Computed values

- Au₄ZrLu (C2/m, #12), (100)-oriented surface, 4.4 Å thin film: DFT (PBE) surface energy 1.16 J/m2
- Cu3Au-type LiAu₃: DFT (LDA) mean Fermi velocity 8.039 10⁵ m/s
- V2AlC MAX phase (P63/mmc), B substituting for C, 1 in 8: PBE+rVV10L density of states within about 0.4 eV of the Fermi level 0.545 states/eV per atom
- NbTiN₂ (P4/mmm, #123): rVV10 density of states within about 0.4 eV of the Fermi level 0.457 states/eV per atom
- Zr₅HfN₆ (P2/m, #10), neutral nitrogen vacancy (V_N) (site 4 of 4), 24-site supercell: DFT (r2SCAN) density of states within about 0.4 eV of the Fermi level 0.323 states/eV per atom
- RuTiO₄ (Cmmm, #65), (010)-oriented surface, 6.7 Å thin film: DFT (PBE) work function 5.76 eV
- CuBS2 (I-42d), (110) surface, 3.5 Å film: DFT (PBEsol) surface energy 0.33 J/m2
- strontium difluoride, thin (111)-oriented layer, with a thickness of about 10 Å: hybrid DFT (HSE06) computed smallest direct gap 8.317 eV
- diamond cubic elemental silicon (Fd-3m, #227), phosphorus on a lattice site (P_Si), 1 out of 54: PET-MAD-S 1.6 (machine-learned potential) substitution energy -0.10 eV
- Ta3Nb4VN8 (Cm), neutral Nb vacancy (site 3 of 4), 32-atom cell: DFT (r2SCAN) mean outward shift of the defect site's first shell of neighbours 0.098 Å, largest shift of a host atom 0.148 Å
- ordered Ba₀.₅Sr₀.₅TiO₃ (Fm-3m, #225): DFT (r2SCAN) (remark: doubtful: the cell and its end members may not have kept one structure) energy of mixing from SrTiO3 and BaTiO3 in the I4/mcm structure 7.284 meV/atom
- TaNbC2 (P-6m2): DFT (PBEsol) volume 11.3 Å³/atom
- wolfram, thin (001)-oriented layer, ~8 Å thick, outermost W replaced by Mo: DFT (PBEsol) work function 4.36 eV
- BiNiP (Pca2₁, #29), (100)-oriented surface, 9.0 Å thin film: DFT (PBEsol) density of states within about 0.2 eV of the Fermi level 0.447 states/eV per atom
- CdI2-type platinum(IV) selenide, atomically thin sheet, 3L: PBE+D3(BJ) mean distance to the nearest neighbour 2.520 Å, height between the outermost atoms 12.41 Å, mean spacing of the layers 4.900 Å
- Nb₂ScLaO₈ (I-4, #82): DFT (r2SCAN) hole mass (harmonic mean over directions) 1.741 m_e
- silver gallate (P3m1, #156), (11-20)-oriented surface, 6.2 Å thin film: DFT (PBE) (remark: doubtful: it includes the strain energy of another functional's geometry) surface energy 0.12 J/m2
- ordered Hg₀.₅Cd₀.₅Se₀.₅Te₀.₅ (R3m, #160), neutral mercury-on-selenium antisite (Hg_Se), 28-atom supercell, referenced to the pure elements: PET-OMAD-S (machine-learned potential) defect formation energy 2.32 eV
- AuHO2 (Pmn21), sheet, 3 layers: DFT (LDA) (remark: doubtful) ionization energy 6.89 eV
- Ta₂InLuO₈ (P2, #3): r²SCAN+D3(BJ) computed band gap 4.20 eV
- YLaBe₃As₄ (P-6m2, #187): DFT (PBEsol) elastic constant C33 104.6 GPa, elastic constant C44 22.66 GPa, highest zone-centre vibration of the computed cell 668.0 cm⁻¹
- B2 CuPd (Pm-3m, #221), (110)-oriented surface, 10.7 Å thin film: DFT (r2SCAN) work function 5.06 eV
- NiPdSi₂ (Pmn2₁, #31), (010)-oriented surface, 16.1 Å thin film: DFT (r2SCAN) surface energy 1.81 J/m2
- ordered BiI₀.₇₅Br₀.₂₅ (Cm, #8): MACE-MPA-0+D3(BJ) (machine-learned potential) bulk modulus 16 GPa